First-principles data

Calculations on Na2AgMgF6 in P21/c with r2SCAN meta-GGA yield an avg. spin mag. moment per Ag (own + induced) of 1 μ_B. Calculations on AuCrTe2 in #166 with r²SCAN+rVV10 yield an avg. spin mag. moment per Cr (own + induced) of 3 μ_B. With r2SCAN meta-GGA, we obtain for Sr3Tc2O7 in #139 an avg. spin mag. moment per Tc (own + induced) of 2.58 μ_B. Calculations on K2TlCu2Cl6 in #12 with r2SCAN meta-GGA yield an avg. spin mag. moment per Cu (own + induced) of 0.50 μ_B.